We ran r²SCAN on CaSbO<sub>2</sub>Cl (Cmcm) and found that its total magnetic moment per atom is 0.00 μB per atom.
We ran r²SCAN+rVV10 on CsRbCr2Cl6 (P21) and found that its total magnetic moment per atom is 0.00 μB per atom.
We ran r²SCAN on CdCs<sub>2</sub>Te<sub>2</sub> (Ibam) and found that its total magnetic moment per atom is 0.00 μB per atom.
We ran r²SCAN on Ir<sub>2</sub>Mn (P4/mmm) and found that its total magnetic moment per atom is 0.00 μB per atom.
When K2VF6 (C2/m) is calculated with r²SCAN+U (remark: the magnetic order is undecided), the total magnetic moment per atom is 0.11 μB per atom.
When ZrIn<sub>2</sub>I<sub>6</sub> (P4/mnc) is calculated with r²SCAN+rVV10, the total magnetic moment per atom is 0.00 μB per atom.
We ran PBE on Gd<sub>3</sub>O<sub>4</sub> (C2/m) and found that its total magnetic moment per atom is 0.00 μB per atom.
When CBTSe (Ama2) is calculated with r²SCAN, the total magnetic moment per atom is 0.00 μB per atom.
We ran r²SCAN on Cu<sub>3</sub>Bi<sub>2</sub>S<sub>5</sub> (R-3m) and found that its total magnetic moment per atom is 0.00 μB per atom.
When Mo<sub>3</sub>RaSb<sub>3</sub> (P6<sub>3</sub>/m) is calculated with r²SCAN, the total magnetic moment per atom is 0.00 μB per atom.
When TiYSi (P4/nmm) is calculated with PBE, the total magnetic moment per atom is 0.06 μB per atom.
We ran r²SCAN on FeMnS$_{4}$Tl$_{3}$ (C2) and found that its total magnetic moment per atom is 0.00 μB per atom.
We ran r²SCAN on Cu<sub>3</sub>YBa<sub>2</sub>O<sub>8</sub> (P4/mmm) and found that its total magnetic moment per atom is 0.00 μB per atom.
We ran r²SCAN on ZrBaCsF<sub>7</sub> (Cmcm) and found that its total magnetic moment per atom is 0.00 μB per atom.
We ran r²SCAN on NbNaSi<sub>2</sub>O<sub>6</sub> (C2/c) and found that its total magnetic moment per atom is 0.00 μB per atom.
We ran PBE on Zn<sub>2</sub>Sr (Imma) and found that its total magnetic moment per atom is 0.00 μB per atom.